Simulation summary

[MACE-MPA-0 (machine-learned potential)] Br4K2Mn (No. 139), at the lattice parameters of Rb2MnBr4: Voigt–Reuss–Hill shear modulus = 6.85 GPa, modulus of elasticity (Hill average) = 17.17 GPa, C11 = 24.16 GPa, C12 = 5.23 GPa, C13 = 7.07 GPa, C33 = 17.81 GPa